Calculated properties

Compound & Symmetry & Method & Result \\
\hline
Zr$_{13}$C$_{8}$Se$_{8}$ & R$\bar{3}$m & DFT (r2SCAN) & mean atomic volume 17.6 Å³ per atom \\
Zr$_{5}$Sr$_{3}$N$_{8}$ & C2/m & a learned potential, on a structure that the potential relaxed and DFT didn't & MLIP-relaxed volume (no DFT relaxation) 13.69 Å³ per atom; ΔE$_{f}$ with both energy and relaxation from an ML potential instead of DFT -1.557 eV per atom; ΔE$_{MLIP}$ vs. competing phases (MLIP-relaxed, not DFT-relaxed) 42 meV/atom \\